DFT results

| Crystal | Space group | Case | Functional | Remark | Result |
|---|---|---|---|---|---|
| ErAgOS | No. 119 | - | DFT-PBE | doubtful | D(E) averaged from about 0.2 eV below to about 0.2 eV above EF 1.407 states/eV per atom |
| NaAuAs | No. 194 | - | WC | - | calculated bandgap 0.00 eV |
| GaAl2B2N5 | No. 8 | - | SevenNet-l3i5 (machine-learned potential) | - | average volume per atom 8.8 Å3/atom |
| HgBi3 | No. 221 | - | SCAN | doubtful | average electron speed at the Fermi level 5.601 10⁵ m/s |
| Li2AgBr3 | No. 12 | - | HSE06@PBE | - | calculated Eg (direct) 4.137 eV |
| La2NiTiO6 | No. 123 | at 6 GPa | DFT-PBEsol | - | magnetic moment per atom 0.04 μB per atom |
| ordered Mg0.75Zn0.25O | No. 123 | -1.5% uniaxial strain along [001] | DFT (LDA) | - | softest optical mode frequency at q = 0 (negative if unstable) 148.4 cm⁻¹; mean high-frequency relative permittivity 3.554; mean long-wavelength refractive index 1.885; linear birefringence (e-ray index minus o-ray index) -0.037 |
| Sn2PtS5Se | No. 156 | - | hybrid DFT (HSE06) | - | calculated bandgap 1.27 eV |